DFT results

| Compound | Space group | System | Functional | Remark | Maximum zone-center phonon frequency (no LO-TO splitting) [cm⁻¹] |
|---|---|---|---|---|---|
| C6H6N2O2Te | P-1 | at 0.5 GPa | r2SCAN+D3(BJ) | without LO-TO splitting | 3464 |
| Fr4AuBr3 | Cmmm | - | DFT-PBEsol | without LO-TO splitting | 80 |
| Cu2ZnHfS4 (copper zinc hafnium sulfide) | P-42m | - | PET-OMAD-S (machine-learned potential) | without LO-TO splitting | 381 |
| Ta7Pd6 intermetallic | R-3m | - | EAM (force field) | without LO-TO splitting | 286 |
| Pt5Mn intermetallic | P4/mmm | - | DFT-PBEsol | not the ground state; without LO-TO splitting | 257 |
| Rb6H4ClF | C2/m | - | r2SCAN+D3(BJ) | without LO-TO splitting | 750 |
| Sr2MgAl3 intermetallic | Cm | - | MACE-MPA-0 (machine-learned potential) | without LO-TO splitting | 251 |
| AuHSe | P-1 | - | rev-vdW-DF2 | without LO-TO splitting | 4207 |
| ordered SnTe0.25S1.75 | P3m1 | (0001) biaxial strain, ε∥ = +3%, ε⊥ = 0 | rVV10 | without LO-TO splitting | 278 |
| Ni3Au2AgIn2 | Amm2 | - | PET-OMat-S (machine-learned potential) | without LO-TO splitting | 199 |
| BaAu4Se3 (barium gold selenide) | Cmcm | - | MACE-MPA-0 (machine-learned potential) | without LO-TO splitting | 156 |
| UGa2 intermetallic | P6/mmm | - | DFT-PBEsol | doubtful: the cell's symmetry or starting geometry may have kept it from a lower structure; without LO-TO splitting | 181 |
| Hg3STe2 | P3m1 | - | PET-OMAD-S (machine-learned potential) | without LO-TO splitting | 249 |
| Cu2ZnPbS2Se2 | Fmm2 | - | PET-MAD-S 1.6 (machine-learned potential) | without LO-TO splitting | 286 |
| CsNaPdSe2 | Imm2 | - | DFT-PBEsol | without LO-TO splitting | 239 |
| NbMnPd6 intermetallic | P4/mmm | - | DFT-PBEsol | without LO-TO splitting | 218 |
| ZnAlNSe | R3m | - | MACE-MPA-0 (machine-learned potential) | without LO-TO splitting | 549 |
| CuInTe2 (copper indium telluride) | Pmn21 | - | DFT-PBEsol | without LO-TO splitting | 185 |
| C12H14N4O6Zn | P-1 | - | r2SCAN+D3(BJ) | without LO-TO splitting | 3429 |
| Pb4Si3 (lead silicide) | R3m | - | SevenNet-0 (machine-learned potential) | without LO-TO splitting | 421 |
| Fe3Al2Sn intermetallic | P-3m1 | - | PET-OMat-S (machine-learned potential) | without LO-TO splitting | 311 |
| Sr2LuIn3O8 | R-3m | - | DFT-PBEsol | without LO-TO splitting | 577 |
| Yb4Bi2O (ytterbium bismuth oxide) | I4/mmm | - | MACE-MPA-0 (machine-learned potential) | without LO-TO splitting | 271 |
| Co2Cu5Al intermetallic | R-3m | - | EAM (force field) | without LO-TO splitting | 288 |
| Mn2CoGe (manganese cobalt germanide) | P4/mmm | - | HSE03 | doubtful: it relaxed to a cell whose proportions differ from the given one's by over 8%; without LO-TO splitting | 246 |
| MnIr2In4 intermetallic | R-3m | - | DFT-r2SCAN | not the ground state; without LO-TO splitting | 199 |
| Co2CuSi2 | R3m | - | PET-OMat-S (machine-learned potential) | without LO-TO splitting | 369 |
| ordered In0.25Al0.75Sb0.25As0.75 | P3m1 | - | DFT-PBEsol | without LO-TO splitting | 365 |
| BaP2HfO6 | R-3 | - | DFT-PBEsol | without LO-TO splitting | 965 |
| MnCo2Zn3 intermetallic | Cmmm | - | MACE-MPA-0 (machine-learned potential) | without LO-TO splitting | 260 |
| Na2AgAuSe2 | P-6m2 | - | PET-OMat-S (machine-learned potential) | without LO-TO splitting | 162 |
| NaGaBi intermetallic | C2/m | - | DFT-PBEsol | without LO-TO splitting | 196 |